Simulation summary

H at an interstitial site in amorphous In-Ga-Zn oxide (In:Ga:Zn = 2:1:3 at. ratio) (mean over samples) was studied in DD-PBE0 + transition-state theory with r2SCAN prefactors (remark: a learned potential made the glass; the activation energy is too high, to judge by measurements), where its base-10 logarithm of the defect diffusivity in cm²/s at 100 °C in the +1 charge state equals -18.9, its base-10 logarithm of the defect diffusivity in cm²/s at 200 °C in the +1 charge state equals -15.2, its base-10 logarithm of the defect diffusivity in cm²/s at 300 °C in the +1 charge state equals -12.7 and its base-10 logarithm of the defect diffusivity in cm²/s at 400 °C in the +1 charge state equals -11.0.

an O vacancy in amorphous In-Ga-Zn oxide (In:Ga:Zn = 1:1:4) (156-atom sample no. 2) was studied in HSE06 (relaxed in HSE06) + transition-state theory with r2SCAN prefactors (remark: a learned potential made the glass; not checked against measurements; corrected for the glass's own relaxation), where its base-10 logarithm of the defect diffusivity in cm²/s at 100 °C in the +2 charge state equals -19.8, its base-10 logarithm of the defect diffusivity in cm²/s at 200 °C in the +2 charge state equals -15.4, its base-10 logarithm of the defect diffusivity in cm²/s at 300 °C in the +2 charge state equals -12.6 and its base-10 logarithm of the defect diffusivity in cm²/s at 400 °C in the +2 charge state equals -10.7.

oxygen vacancy in amorphous In–Ga–Zn–O (In:Ga:Zn = 1:3:6) (154-atom sample no. 7) was studied in HSE06 (relaxed in HSE06) + transition-state theory with r2SCAN prefactors (remark: a learned potential made the glass; not checked against measurements), where its base-10 logarithm of the defect diffusivity in cm²/s at 100 °C in the +2 charge state equals -27.4, its base-10 logarithm of the defect diffusivity in cm²/s at 200 °C in the +2 charge state equals -22.0, its base-10 logarithm of the defect diffusivity in cm²/s at 300 °C in the +2 charge state equals -18.5 and its base-10 logarithm of the defect diffusivity in cm²/s at 400 °C in the +2 charge state equals -16.0.

O vacancy in amorphous In–Zn–O with a cation ratio In:Zn of 1:1 (162-atom sample no. 2) was studied in r2SCAN + transition-state theory (remark: a learned potential made the glass; not checked against measurements), where its base-10 logarithm of the defect diffusivity in cm²/s at 100 °C in the +2 charge state equals -20.3, its base-10 logarithm of the defect diffusivity in cm²/s at 200 °C in the +2 charge state equals -16.5, its base-10 logarithm of the defect diffusivity in cm²/s at 300 °C in the +2 charge state equals -14.1 and its base-10 logarithm of the defect diffusivity in cm²/s at 400 °C in the +2 charge state equals -12.4.

hydrogen interstitial (H_i) in amorphous InGaZnO4 (168-atom sample no. 5) was studied in HISS + transition-state theory with r2SCAN prefactors (remark: a learned potential made the glass; the activation energy is too high, to judge by measurements; the highest saddle's energy is only estimated), where its log10 of the effective defect diffusivity in cm²/s at 100 °C, Fermi level at the conduction band minimum, including trapping at charge -1 equals -21.7, its log10 of the effective defect diffusivity in cm²/s at 200 °C, Fermi level at the conduction band minimum, including trapping at charge -1 equals -17.6, its log10 of the effective defect diffusivity in cm²/s at 300 °C, Fermi level at the conduction band minimum, including trapping at charge -1 equals -14.9 and its log10 of the effective defect diffusivity in cm²/s at 400 °C, Fermi level at the conduction band minimum, including trapping at charge -1 equals -12.9.

Within DD-PBE0 + transition-state theory with r2SCAN prefactors, hydrogen interstitial (H_i) in amorphous Ga-Zn oxide with Ga:Zn = 1:5 (mean over samples) (remark: a learned potential made the glass; the activation energy is too high, to judge by measurements) is found to have a log10 of the effective defect diffusivity in cm²/s at 100 °C, Fermi level at the conduction band minimum, including trapping at charge -1 of -19.6, a log10 of the effective defect diffusivity in cm²/s at 200 °C, Fermi level at the conduction band minimum, including trapping at charge -1 of -15.7, a log10 of the effective defect diffusivity in cm²/s at 300 °C, Fermi level at the conduction band minimum, including trapping at charge -1 of -13.1 and a log10 of the effective defect diffusivity in cm²/s at 400 °C, Fermi level at the conduction band minimum, including trapping at charge -1 of -11.4.

Within HSE06 + transition-state theory with r2SCAN prefactors, hydrogen interstitial (H_i) in amorphous In-Zn oxide with In:Zn = 2:1 (168-atom sample no. 3) (remark: a learned potential made the glass; the activation energy is too high, to judge by measurements; the highest saddle's energy is only estimated) is found to have a base-10 logarithm of the defect diffusivity in cm²/s at 100 °C in the +1 charge state of -23.9, a base-10 logarithm of the defect diffusivity in cm²/s at 200 °C in the +1 charge state of -19.3, a base-10 logarithm of the defect diffusivity in cm²/s at 300 °C in the +1 charge state of -16.3 and a base-10 logarithm of the defect diffusivity in cm²/s at 400 °C in the +1 charge state of -14.1.

Within DD-PBE0 + transition-state theory with r2SCAN prefactors, H at an interstitial site in amorphous In-Ga-Zn oxide (In:Ga:Zn = 1:2:1 at. ratio) (171-atom sample no. 8) (remark: a learned potential made the glass; the activation energy is too high, to judge by measurements) is found to have a log10 of the effective defect diffusivity in cm²/s at 100 °C, Fermi level at the conduction band minimum, including trapping at charge -1 of -31.3, a log10 of the effective defect diffusivity in cm²/s at 200 °C, Fermi level at the conduction band minimum, including trapping at charge -1 of -24.9, a log10 of the effective defect diffusivity in cm²/s at 300 °C, Fermi level at the conduction band minimum, including trapping at charge -1 of -20.7 and a log10 of the effective defect diffusivity in cm²/s at 400 °C, Fermi level at the conduction band minimum, including trapping at charge -1 of -17.7.

H at an interstitial site in amorphous In-Ga-Zn oxide (In:Ga:Zn = 3:1:2 at. ratio) (168-atom sample no. 1) was studied in DD-PBE0 + transition-state theory with r2SCAN prefactors (remark: a learned potential made the glass; the activation energy is too high, to judge by measurements), where its base-10 logarithm of the defect diffusivity in cm²/s at 100 °C in the +1 charge state equals -15.0, its base-10 logarithm of the defect diffusivity in cm²/s at 200 °C in the +1 charge state equals -12.4, its base-10 logarithm of the defect diffusivity in cm²/s at 300 °C in the +1 charge state equals -10.7 and its base-10 logarithm of the defect diffusivity in cm²/s at 400 °C in the +1 charge state equals -9.5.

oxygen vacancy (V_O) in a-Ga2O3 (180-atom sample no. 8) was studied in HISS + transition-state theory with r2SCAN prefactors (remark: a learned potential made the glass; not checked against measurements; the highest saddle's energy is only estimated), where its log10 of the effective defect diffusivity in cm²/s at 100 °C, Fermi level at the conduction band minimum, including trapping at charge 0 equals -53.8, its log10 of the effective defect diffusivity in cm²/s at 200 °C, Fermi level at the conduction band minimum, including trapping at charge 0 equals -42.8, its log10 of the effective defect diffusivity in cm²/s at 300 °C, Fermi level at the conduction band minimum, including trapping at charge 0 equals -35.6 and its log10 of the effective defect diffusivity in cm²/s at 400 °C, Fermi level at the conduction band minimum, including trapping at charge 0 equals -30.5.

interstitial H in amorphous Ga-Zn oxide (Ga:Zn = 2:1) (168-atom sample no. 4) was studied in r2SCAN + transition-state theory (remark: a learned potential made the glass; the activation energy is too high, to judge by measurements), where its base-10 logarithm of the defect diffusivity in cm²/s at 100 °C in the +1 charge state equals -18.9, its base-10 logarithm of the defect diffusivity in cm²/s at 200 °C in the +1 charge state equals -15.0, its base-10 logarithm of the defect diffusivity in cm²/s at 300 °C in the +1 charge state equals -12.5 and its base-10 logarithm of the defect diffusivity in cm²/s at 400 °C in the +1 charge state equals -10.7.

H at an interstitial site in amorphous In-Ga-Zn oxide (In:Ga:Zn = 4:2:3 at. ratio) (168-atom sample no. 3) was studied in HSE06 + transition-state theory with r2SCAN prefactors (remark: a learned potential made the glass; the activation energy is too high, to judge by measurements; corrected for the glass's own relaxation), where its base-10 logarithm of the defect diffusivity in cm²/s at 100 °C in the +1 charge state equals -18.6, its base-10 logarithm of the defect diffusivity in cm²/s at 200 °C in the +1 charge state equals -14.8, its base-10 logarithm of the defect diffusivity in cm²/s at 300 °C in the +1 charge state equals -12.4 and its base-10 logarithm of the defect diffusivity in cm²/s at 400 °C in the +1 charge state equals -10.7.

H at an interstitial site in amorphous In-Ga-Zn oxide (In:Ga:Zn = 1:4:1 at. ratio) (174-atom sample no. 3) was studied in DD-PBE0 + transition-state theory with r2SCAN prefactors (remark: a learned potential made the glass; the activation energy is too high, to judge by measurements), where its log10 of the effective defect diffusivity in cm²/s at 100 °C, Fermi level at the conduction band minimum, including trapping at charge -1 equals -26.0, its log10 of the effective defect diffusivity in cm²/s at 200 °C, Fermi level at the conduction band minimum, including trapping at charge -1 equals -20.6, its log10 of the effective defect diffusivity in cm²/s at 300 °C, Fermi level at the conduction band minimum, including trapping at charge -1 equals -17.2 and its log10 of the effective defect diffusivity in cm²/s at 400 °C, Fermi level at the conduction band minimum, including trapping at charge -1 equals -14.7.

H at an interstitial site in amorphous In-Ga-Zn oxide (In:Ga:Zn = 2:1:1 at. ratio) (171-atom sample no. 3) was studied in r2SCAN + transition-state theory (remark: a learned potential made the glass; the activation energy is too high, to judge by measurements), where its base-10 logarithm of the defect diffusivity in cm²/s at 100 °C in the +1 charge state equals -18.8, its base-10 logarithm of the defect diffusivity in cm²/s at 200 °C in the +1 charge state equals -15.0, its base-10 logarithm of the defect diffusivity in cm²/s at 300 °C in the +1 charge state equals -12.5 and its base-10 logarithm of the defect diffusivity in cm²/s at 400 °C in the +1 charge state equals -10.8.

O vacancy in amorphous In–Ga–O with a cation ratio In:Ga of 1:2 (180-atom sample no. 4) was studied in HSE06 (relaxed in HSE06) + transition-state theory with r2SCAN prefactors (remark: a learned potential made the glass; not checked against measurements; corrected for the glass's own relaxation), where its log10 of the effective defect diffusivity in cm²/s at 100 °C, Fermi level at the conduction band minimum, including trapping at charge 0 equals -17.9, its log10 of the effective defect diffusivity in cm²/s at 200 °C, Fermi level at the conduction band minimum, including trapping at charge 0 equals -14.4, its log10 of the effective defect diffusivity in cm²/s at 300 °C, Fermi level at the conduction band minimum, including trapping at charge 0 equals -12.2 and its log10 of the effective defect diffusivity in cm²/s at 400 °C, Fermi level at the conduction band minimum, including trapping at charge 0 equals -10.6.

oxygen vacancy in amorphous In–Ga–Zn–O (In:Ga:Zn = 3:2:1) (174-atom sample no. 2) was studied in HSE06 (relaxed in HSE06) + transition-state theory with r2SCAN prefactors (remark: a learned potential made the glass; not checked against measurements; the highest saddle's energy is only estimated; corrected for the glass's own relaxation), where its base-10 logarithm of the defect diffusivity in cm²/s at 100 °C in the +2 charge state equals -19.7, its base-10 logarithm of the defect diffusivity in cm²/s at 200 °C in the +2 charge state equals -15.7, its base-10 logarithm of the defect diffusivity in cm²/s at 300 °C in the +2 charge state equals -13.2 and its base-10 logarithm of the defect diffusivity in cm²/s at 400 °C in the +2 charge state equals -11.4.